{"formula": "GeSSe", "sg": "P6₃mc, no. 186", "xc": "r²SCAN+rVV10", "remark": "doubtful: the gap is so narrow that the bands may be crossed or inverted", "calculated lowest direct bandgap [eV]": 0.651}